Task: estimate the r²SCAN result for ordered BeCdZn₀.₅Hg₀.₅S₃ (Cm) (+2.25% shear deformation between [100] and [010]).
Answer: lowest optical phonon at the zone centre (negative if imaginary) 25.04 cm⁻¹, mean electronic relative permittivity 5.788 and long-wavelength refractive index (mean over directions) 2.406

Q: What does r²SCAN give for Cd2Ge2AsP3 (C2)?
A: The lowest optical phonon at the zone centre (negative if imaginary) is 58.88 cm⁻¹.

Q: What does r²SCAN give for intermetallic Hf₄Ru (I4/m) (at p = 6 GPa)?
A: The lowest optical phonon at the zone centre (negative if imaginary) is 61.06 cm⁻¹.

Task: estimate the SOGGA result for intermetallic HfFeIrIn (F-43m).
Answer: lowest optical phonon at the zone centre (negative if imaginary) 163.7 cm⁻¹

Task: estimate the GGA-PBEsol result for Zr₃SiC (Pm-3m).
Answer: lowest optical phonon at the zone centre (negative if imaginary) 67.54 cm⁻¹

Task: estimate the PET-MAD-S 1.6 (machine-learned potential) result for TaMoInC (P-6m2).
Answer: lowest optical phonon at the zone centre (negative if imaginary) 49.48 cm⁻¹

Q: What does SevenNet-l3i5 (machine-learned potential) give for intermetallic Sc₂ZnIn (P4/mmm)?
A: The lowest optical phonon at the zone centre (negative if imaginary) is 83.19 cm⁻¹.

Q: What does r2SCAN+D3(BJ) give for TiMo₃S₄Te₄ (P3m1) (+1% uniaxial deformation along [11-20])?
A: The lowest optical phonon at the zone centre (negative if imaginary) is 15.92 cm⁻¹.

Q: What does r²SCAN give for tantalum ruthenium germanide (TaRu₃Ge₂) (P4/mmm) (+0.8% uniaxial deformation along [001])?
A: The lowest optical phonon at the zone centre (negative if imaginary) is 79.37 cm⁻¹.

Task: estimate the GGA-PBEsol result for titanium cobalt silicide (TiCoSi) (P4/nmm) (at p = 10 GPa).
Answer: lowest optical phonon at the zone centre (negative if imaginary) 178.8 cm⁻¹

Q: What does HSE06 give for MgCd2HgSe4 (I-42m) (+2.4% biaxial strain in the (001) plane)?
A: The lowest optical phonon at the zone centre (negative if imaginary) is 39.91 cm⁻¹.

Task: estimate the SOGGA result for Li₆PO₅Cl (F-43m).
Answer: lowest optical phonon at the zone centre (negative if imaginary) -102.4 cm⁻¹, mean electronic relative permittivity 2.788, long-wavelength refractive index (mean over directions) 1.670 and birefringence (extraordinary less ordinary index) 0.000

Task: estimate the GGA-PBEsol result for ordered SnS₀.₅Te₀.₅ (R-3m) (at the lattice parameters of Pb₂STe).
Answer: lowest optical phonon at the zone centre (negative if imaginary) -78.78 cm⁻¹

Task: estimate the rVV10 result for hafnium platinum sulfide (Hf₂PtS₆) (P-3m1) (+2% uniaxial deformation along [11-20]).
Answer: lowest optical phonon at the zone centre (negative if imaginary) 21.56 cm⁻¹

Task: estimate the PET-OMat-S (machine-learned potential) result for intermetallic Mg₃Y₆Cu₂Ni (Cmmm) (+1% isotropic strain within the (010) plane).
Answer: lowest optical phonon at the zone centre (negative if imaginary) 63.01 cm⁻¹

Q: What does HSE06 give for intermetallic TaPd₂Ni (P4/mmm) ((001) plane strained biaxially by -3.6%, remaining dimensions unchanged)?
A: The lowest optical phonon at the zone centre (negative if imaginary) is 123.3 cm⁻¹.

Q: What does PET-OMat-S (machine-learned potential) give for intermetallic Ti₃Mo₂Al (P4/mmm)?
A: The lowest optical phonon at the zone centre (negative if imaginary) is 64.81 cm⁻¹.

Q: What does r²SCAN give for ordered Hg₀.₄Zn₀.₆S₀.₂Se₀.₈ (R3m) (+2.4% isotropic strain within the (11-20) plane)?
A: The lowest optical phonon at the zone centre (negative if imaginary) is 19.00 cm⁻¹.

Task: estimate the HSEsol+SOC result for Hg2PtCu3 (P-3m1).
Answer: lowest optical phonon at the zone centre (negative if imaginary) 57.45 cm⁻¹

Q: What does LDA give for strontium gold arsenide (SrAuAs) (P6₃/mmc) (at the lattice parameters of SrAgAs) (remark: doubtful: differences from other cells or methods may come from unequal k-meshes, smearings or other settings)?
A: The lowest optical phonon at the zone centre (negative if imaginary) is 40.73 cm⁻¹.

Task: estimate the HSE06 result for potassium lithium tin sulfide (KLiSnS₂) (C2/m) (at p = 2 GPa).
Answer: lowest optical phonon at the zone centre (negative if imaginary) 30.52 cm⁻¹

Task: estimate the BEEF-vdW result for strontium indium oxide (Sr₃InO) (Pm-3m).
Answer: lowest optical phonon at the zone centre (negative if imaginary) 83.64 cm⁻¹

Task: estimate the MACE-MPA-0 (machine-learned potential) result for intermetallic NiAuSn (I4/mmm).
Answer: lowest optical phonon at the zone centre (negative if imaginary) 56.04 cm⁻¹

Task: estimate the GGA-PBEsol result for zinc blende Si₀.₅Ge₀.₅ (+0.75% uniaxial deformation along [110]).
Answer: lowest optical phonon at the zone centre (negative if imaginary) 402.8 cm⁻¹, mean lattice thermal conductivity at 300 K 109.4 W/(m K) and mean lattice thermal conductivity at 300 K with a single isotope of each element 151.4 W/(m K)

Task: estimate the PET-OMAD-S (machine-learned potential) result for CaAg5Mg (I-4m2).
Answer: lowest optical phonon at the zone centre (negative if imaginary) 62.53 cm⁻¹

Q: What does rVV10 give for hafnium titanium selenide (Hf₂TiSe₆) (P-3m1) (at the lattice parameters of Hf₂TiS₆)?
A: The lowest optical phonon at the zone centre (negative if imaginary) is 31.80 cm⁻¹.

Task: estimate the r²SCAN result for L10 NbIr.
Answer: lowest optical phonon at the zone centre (negative if imaginary) 146.4 cm⁻¹

Task: estimate the r²SCAN result for ordered Ge₀.₃₇₅Si₀.₆₂₅ (R3m) (+0.8% uniaxial deformation along [0001]).
Answer: lowest optical phonon at the zone centre (negative if imaginary) 64.66 cm⁻¹

Task: estimate the r²SCAN result for Be3ZnSeTe3 (R3m).
Answer: lowest optical phonon at the zone centre (negative if imaginary) 45.06 cm⁻¹

Task: estimate the GGA-PBEsol result for intermetallic NbV₃Ni₈ (Immm) (+1% isotropic strain within the (001) plane).
Answer: lowest optical phonon at the zone centre (negative if imaginary) -78.41 cm⁻¹

Q: What does LDA+U give for BCT-ZnO?
A: The lowest optical phonon at the zone centre (negative if imaginary) is 49.87 cm⁻¹, the mean electronic relative permittivity is 4.042 and the long-wavelength refractive index (mean over directions) is 2.010.
In the lab, ZnO (P63mc) shows an electronic permittivity of 3.7 (optical frequencies). In the lab, ZnO (wurtzite, P63mc) shows a refractive index of 2.029 (one of two listed values).

Q: What does r²SCAN give for lutetium scandium indium sulfide (LuScIn₄S₈) (C2/m) (-2% isotropic strain within the (010) plane)?
A: The lowest optical phonon at the zone centre (negative if imaginary) is 53.32 cm⁻¹.